HSE06 predicts that a pair made of Si-site Ge and the N vacancy in beta-trisilicon tetranitride [P6₃/m, No. 176] (in its lowest form at each charge) (remark: it may have changed its form; not checked against measurements) has a strain-induced shift in formation energy under +2% in-plane biaxial strain on (001), q = -1, EF = E_VBM of -80 meV.

HSE06 predicts that Ca on Al's site next to Si on Al's site in wurtzite AlN [P63mc] (in its lowest form at each charge) (remark: the spin is unsure; the pair may not be bound; a charge isn't stable at this strain; not checked against measurements) has a strain-induced shift in formation energy under +2% in-plane biaxial strain on (001), q = +2, EF = E_VBM of -76 meV.

HSE06 predicts that Cd on Ga's site in beta-Ga2O3 [C2/m] (in its lowest form at each charge) (remark: the supercell may bias an open shell's anisotropy; it may have changed its form; not checked against measurements) has a strain-induced shift in formation energy under +2% in-plane biaxial strain on (001), q = +1, EF = E_VBM of -194 meV.